Calculated properties

methylated amorphous SiO2 (a model of SiOCH), with 2.8 Si-CH3 and 1.4 OH per nm², reaction OH* + Hthd → thd* + H2O (Hthd = 2,2,6,6-tetramethyl-3,5-heptanedione (enol)), 1.45 nm² cell, gas at 10 Pa
functional: transition-state theory on optB88-vdW//r²SCAN+rVV10
remark: r2SCAN+rVV10 missed its lab check on sticking probabilities; a higher saddle may lie on the way; one patch of a glass that a learned potential made; the slab may have a lower form
log10 of the net rate per site in s⁻¹, ignoring competing reactions (150 °C): -12.1
log10 of the net rate per site in s⁻¹, ignoring competing reactions (250 °C): -10.0
log10 of the net rate per site in s⁻¹, ignoring competing reactions (350 °C): -8.9
log10 of the net rate per site in s⁻¹, ignoring competing reactions (450 °C): -8.1